{"compound": "BeBON", "space_group": "P-6m2", "method": "HSE06 with spin-orbit coupling where it matters, averaged at 300 K, over all directions", "avg. mh* at the HSE06 level [m0]": 1.01}
{"compound": "Sr6PbFe4O10Br4Cl2", "space_group": "P-4m2", "system": "carriers: holes", "method": "HSE06 with spin-orbit coupling where it matters, averaged at 300 K, over all directions", "remark": "without spin-orbit coupling", "avg. mh* at the HSE06 level [m0]": 0.42}
{"compound": "MgSi5C5", "space_group": "P3m1", "method": "HSE06 with spin-orbit coupling where it matters, averaged at 300 K, over all directions", "avg. mh* at the HSE06 level [m0]": 0.55}
{"compound": "Tl2MgF4", "space_group": "I4/mmm", "method": "HSE06 with spin-orbit coupling where it matters, averaged at 300 K, over all directions", "avg. mh* at the HSE06 level [m0]": 1.37}